First-principles data

DFT-PBE run on WTaSi4(010) (space group Cmmm, #65), t_film = 4.0 Å finished: workfunction = 4.54 eV
DFT-PBEsol run on ordered PtGe0.5Si0.5, (100) surface slab, film thickness ca. 7 Å, Miller indices {110} referred to the underlying tetragonal lattice (remark: doubtful) finished: workfunction = 5.01 eV
DFT (LDA) run on MoSe2, V substituting for Mo in a sheet, 25% V finished: workfunction = 5.52 eV
SCAN run on Te(0001) (space group P3_121, #152), t_film = 4.0 Å finished: workfunction = 4.15 eV [experiment: Te (A8, P3121): work function = 4.76 eV (photoelectric)]
DFT-r2SCAN run on InAu3, (100) surface slab, about 7 Å thick, with cadmium in place of the outermost gold finished: workfunction = 4.04 eV
vdW-DF-cx run on AgCuIn4 (space group I422), (100) surface, 13.7 Å film finished: workfunction = 3.83 eV
DFT-PBEsol run on SnAg3(100) (space group Pmmn, #59), t_film = 4.8 Å finished: workfunction = 4.44 eV
rSCAN run on rocksalt InAs(001) (space group Fm-3m, #225), t_film = 16.9 Å finished: workfunction = 4.69 eV [experiment: InAs (F-43m): work function = 4.55 eV (300 K, photoelectric emission)]
vdW-DF-C09 run on hexagonal MoP(11-20), t_film = 6.4 Å finished: workfunction = 4.59 eV
DFT-PBEsol run on Co2PBr(11-20) (space group P-6m2, #187), t_film = 8.1 Å finished: workfunction = 4.91 eV
WC run on ordered NbAs0.5P0.5(010) (space group Imm2, #44), t_film = 8.5 Å finished: workfunction = 4.37 eV
DFT-PBEsol run on NiPdGeSi(001) (space group P2_1, #4), t_film = 5.6 Å finished: workfunction = 4.73 eV
DFT-PBE run on OsRuB4 (space group Pmm2), (110) surface, 4.9 Å film finished: workfunction = 5.32 eV
DFT-PBE run on E-phase NiTiSi(010), t_film = 7.3 Å finished: workfunction = 4.44 eV
DFT-PBEsol run on C54 TiSi2(001) (space group Fddd, #70), t_film = 8.5 Å finished: workfunction = 3.77 eV [experiment: TiSi2 (Fddd): work function = 4 eV]
DFT-r2SCAN run on δ′-Ti2N (space group I41/amd), (001) surface, 11.0 Å film finished: workfunction = 3.58 eV
DFT-PBE run on WC-type NbN(11-20) (space group P-6m2, #187), t_film = 8.9 Å finished: workfunction = 4.07 eV [experiment: NbN (phase not stated): work function = 3.92 eV]
RPBE run on GaFe3, (111) surface slab, around 8 Å in thickness finished: workfunction = 4.61 eV
DFT-PBE run on TaInO2S2(100) (space group Cmmm, #65), t_film = 10.1 Å finished: workfunction = 6.78 eV
DFT-PBEsol run on PtCoW2P2(100) (space group Pmn2_1, #31), t_film = 5.9 Å finished: workfunction = 5.13 eV
DFT-r2SCAN run on θ-TaN(11-20) (space group P-6m2, #187), t_film = 4.4 Å finished: workfunction = 4.33 eV [experiment: TaN (phase not stated): work function = 4.3 eV (film, approximate, gate metal)]
DFT-r2SCAN run on PdIrSi2(100) (space group Pmn2_1, #31), t_film = 5.3 Å finished: workfunction = 4.86 eV
DFT-PBEsol run on TiP-type HfP(11-20), t_film = 9.1 Å finished: workfunction = 4.01 eV
DFT-PBEsol run on IrTiSi2(010) (space group Pmc2_1, #26), t_film = 9.3 Å finished: workfunction = 4.81 eV